r²SCAN run on Al5PdRhSr (No. 44) finished: nearest neighbours (Rh–Al) = 2.34 Å, nearest neighbours (Pd–Al) = 2.38 Å, nearest neighbours (Sr–Pd) = 3.33 Å
r²SCAN run on Ga3CuLa (No. 107) finished: bulk modulus = 87 GPa
r²SCAN run on BiPd9La2 (No. 123) finished: mean Bader charge (La) = 1.48 e, mean Bader charge (Pd) = -0.40 e, mean Bader charge (Bi) = 0.68 e
r2SCAN+rVV10 run on CuFr4Sb2Cl12 (No. 12) finished: electrons per atom (filled shells, Cu 3d) = 9.5, band centre from the Fermi level (filled shells, Cu 3d) = -1.98 eV, electrons per atom (filled shells, Sb 5s) = 1.9, band centre from the Fermi level (filled shells, Sb 5s) = -8.12 eV, electrons per atom (filled shells, Sb 5p) = 2.0, electrons per atom (filled shells, Cl 3p) = 5.5
r²SCAN run on In5Ga2 (P4/mbm) finished: interband ε2 (3 eV) = 3.8, interband ε2 (5 eV) = 1.0
r²SCAN run on CaBa2 (No. 166) finished: wavelength (dip in reflectance) = 540 nm, reflectance (dip in reflectance) = 56 %
HSE06 run on DyTb3Li4Te8 (No. 166) (remark: 4f levels left out) finished: computed band gap with spin-orbit coupling = 1.21 eV
r2SCAN+rVV10 run on C12H10HgSe2 (No. 14) finished: energy of formation = 0.03 eV per atom